Calculated properties

transition-state theory on r2SCAN+rVV10 predicts that the reaction APTES → C9H22NO3Si* + H* (by N-H scission, opening one of the surface's Si-O bonds; APTES = (3-aminopropyl)triethoxysilane) on amorphous SiO$_2$ with 4.1 OH/nm² (1.45 nm² cell, gas at 10 Pa) (remark: this method missed its lab check on sticking probabilities; a lower path may exist; one patch of a glass that a learned potential made; the product can fall back, so it assumes a further step that takes 1 s; the slab has a lower form; with estimated vibrations) has a log10 of the net rate per site in s⁻¹, ignoring competing reactions (150 °C) of -4.5, a log10 of the net rate per site in s⁻¹, ignoring competing reactions (250 °C) of -5.2, a log10 of the net rate per site in s⁻¹, ignoring competing reactions (350 °C) of -7.2 and a log10 of the net rate per site in s⁻¹, ignoring competing reactions (450 °C) of -8.7.

transition-state theory on rev-vdW-DF2//r2SCAN+rVV10 predicts that the reaction Hf(NO3)4 → HfN4O12* (scission of its N-O bond) on bare molybdenum(110) (1.12 nm² cell, gas at 10 Pa) (remark: this method missed its lab check on sticking probabilities; a lower, reacted state exists; an upper limit; no saddle was found; other bonds change too) has a log10 of the net rate per site in s⁻¹, ignoring competing reactions (150 °C) of 4.1, a log10 of the net rate per site in s⁻¹, ignoring competing reactions (250 °C) of 4.0, a log10 of the net rate per site in s⁻¹, ignoring competing reactions (350 °C) of 4.0 and a log10 of the net rate per site in s⁻¹, ignoring competing reactions (450 °C) of 4.0.

transition-state theory on rev-vdW-DF2//r2SCAN+rVV10 predicts that the reaction Ru(C6H6)(chd·H)* + H2 → RuH(C6H6)(chd·H)* + H* (with that H on an atom that held the fragment) on amorphous Si3N4 with 4.3 NH2 and 4.3 NH per nm², carrying the product of N-H* + Ru(C6H6)(chd) → N-Ru(C6H6)(chd·H)* (1.16 nm² cell, gas at 10 Pa) (remark: not checked against measurements; a lower path may exist; its edge-sharing tetrahedra may be unusually reactive; one patch of a glass that a learned potential made; the precursor's own reaction is doubtful; the product can fall back, so it assumes a further step that takes 1 s; the slab has a lower form; with estimated vibrations) has a log10 of the net rate per site in s⁻¹, ignoring competing reactions (150 °C) of -6.6, a log10 of the net rate per site in s⁻¹, ignoring competing reactions (250 °C) of -7.4, a log10 of the net rate per site in s⁻¹, ignoring competing reactions (350 °C) of -8.0 and a log10 of the net rate per site in s⁻¹, ignoring competing reactions (450 °C) of -8.4.

transition-state theory on r2SCAN+rVV10 gives the reaction O-H* + Ru(EtCp)2 → O-Ru(EtCp)* + EtCpH (Ru(EtCp)2 = bis(ethylcyclopentadienyl)ruthenium) at a full inhibitor layer of butanethiol (bound by BuSH + OH* → C4H9S* + H2O; 3.3 per nm²) on amorphous HfO2 with 6.7 OH per nm² (1.19 nm² cell, gas at 10 Pa) (remark: not checked against measurements; from a constrained structure, not a true saddle; one patch of a glass that a learned potential made; the separated products may be too high; with estimated vibrations) a log10 of the net rate per site in s⁻¹, ignoring competing reactions (150 °C) of -13.1, a log10 of the net rate per site in s⁻¹, ignoring competing reactions (250 °C) of -10.9 and a log10 of the net rate per site in s⁻¹, ignoring competing reactions (350 °C) of -9.5.

transition-state theory on r2SCAN+rVV10 gives the reaction SiH3(NiPr2) → SiH3* + NiPr2* (SiH3(NiPr2) = (diisopropylamino)silane) at a full inhibitor layer of butanethiol (bound by BuSH → C4H9S* + ½ H2; 5.7 per nm²) on bare ruthenium(0001) (1.57 nm² cell, gas at 10 Pa) (remark: not checked against measurements; from a constrained structure, not a true saddle; the final products' energy is unknown; the inhibitors move aside, over an unknown barrier; with estimated vibrations) a log10 of the net rate per site in s⁻¹, ignoring competing reactions (150 °C) of -62.4, a log10 of the net rate per site in s⁻¹, ignoring competing reactions (250 °C) of -50.6 and a log10 of the net rate per site in s⁻¹, ignoring competing reactions (350 °C) of -42.6.

transition-state theory on rev-vdW-DF2//r2SCAN+rVV10 predicts that the reaction C4H9* + H2O → C4H10 + OH* at a full inhibitor layer of butanethiol (bound by BuSH → C4H9* + S* + ½ H2; 2.7 per nm²) on bare tungsten(110) (1.48 nm² cell, gas at 10 Pa) (remark: r2SCAN+rVV10 missed its lab check on layers' densities and losses; includes a rearrangement of the surface; the loss may only thin the layer) has a log10 of the net rate per site in s⁻¹, ignoring competing reactions (150 °C) of -4.4, a log10 of the net rate per site in s⁻¹, ignoring competing reactions (250 °C) of -3.2, a log10 of the net rate per site in s⁻¹, ignoring competing reactions (350 °C) of -2.5 and a log10 of the net rate per site in s⁻¹, ignoring competing reactions (450 °C) of -1.9.

transition-state theory on r2SCAN+rVV10 predicts that the reaction Mo(CO)6 → Mo(CO)5* + CO at a full inhibitor layer of bis(dimethylamino)dimethylsilane (bound by SiMe2(NMe2)2 + H* → SiC4H12N* + C2H7N; 1.8 per nm²), less one molecule per cell, on amorphous Al2O3 with 7.2 OH per nm² (1.11 nm² cell, gas at 10 Pa) (remark: not checked against measurements; an unconfirmed saddle; one patch of a glass that a learned potential made; the slab has a lower form; with estimated vibrations) has a log10 of the net rate per site in s⁻¹, ignoring competing reactions (150 °C) of -4.7, a log10 of the net rate per site in s⁻¹, ignoring competing reactions (250 °C) of -3.9 and a log10 of the net rate per site in s⁻¹, ignoring competing reactions (350 °C) of -3.3.

transition-state theory on rev-vdW-DF2//r2SCAN+rVV10 predicts that the reaction RuO4 → RuO3* + O* at a full inhibitor layer of pyridine (bound by pyridine → C5H4N* + ½ H2; 4.5 per nm²), less one molecule per cell, on bare TiN(100) (1.78 nm² cell, gas at 10 Pa) (remark: not checked against measurements; its electronic state is in doubt; the product can fall back, so it assumes a further step that takes 1 s; with estimated vibrations) has a log10 of the net rate per site in s⁻¹, ignoring competing reactions (150 °C) of -1.6, a log10 of the net rate per site in s⁻¹, ignoring competing reactions (250 °C) of -1.1 and a log10 of the net rate per site in s⁻¹, ignoring competing reactions (350 °C) of -0.8.